ferroelectric TaLiO3, Zr_Ta defect, with the pure elements as reservoirs by r²SCAN with HSE06 band edges (remark: not checked against measurements) → E_form (E_F at midgap) -0.10 eV, lowest-formation-energy charge state at midgap -1 e